formula; case; method; remark; result
zero-bias MIM junction of FE Hf0.5Zr0.5O2(001) (Pca2_1) with Mo(110) on both sides; 8 cation planes thick, ordered alloy, bcc Mo strained to fit the film, abrupt single-domain model, polarization counted from cubic fluorite, with Ti in place of all the outermost cations at its top interface, at the bottom electrode; r2SCAN+rVV10; "this method missed its lab check; includes any change in the interface's bonding"; "change in electron barrier height on polarisation reversal (pointing away from the electrode minus towards it) 0.06 eV; effective electrode screening length (λ_eff) 0.004 Å"
zero-bias MIM junction of FE Hf0.5Zr0.5O2(001) (Pca2_1) with W(110) on both sides; 8-cation-layer monodomain film, cation-ordered, biaxially strained by +1%, sharp interfaces, bcc W electrodes strained to the film lattice, P referenced to cubic fluorite; TASK on r2SCAN+rVV10 geometries; "the same calculation in r2SCAN+rVV10 missed its lab check; includes any change in the interface's bonding"; change in electron barrier height on polarisation reversal (pointing away from the electrode minus towards it) -0.57 eV